{"compound": "CH3CH2OH adsorbed on Rh(111) precovered with 2.5 Me-amd per nm²", "system": "1.57 nm² cell, Me-amd: N,N'-dimethylacetamidinate", "method": "optB88-vdW//rev-vdW-DF2", "remark": "the same calculation in rev-vdW-DF2 missed its lab check on clean surfaces", "ΔE_ads (negative for stable adsorption) [eV]": -0.96}
{"compound": "Ir(acac)(CO)2 adsorbed on the (211) surface of Ir precovered by Si at 2.2 per nm²", "system": "1.82 nm² cell, acac: acetylacetonate", "method": "rev-vdW-DF2", "remark": "this method missed its lab check on clean surfaces", "ΔE_ads (negative for stable adsorption) [eV]": -3.38}
{"compound": "CH3CH2OH on (CH3)3CN/Mo(110) at a precoverage of 2.9 (CH3)3CN/nm²", "system": "1.75 nm² cell", "method": "optB88-vdW//rev-vdW-DF2", "remark": "the same calculation in rev-vdW-DF2 missed its lab check on clean surfaces", "ΔE_ads (negative for stable adsorption) [eV]": -0.72}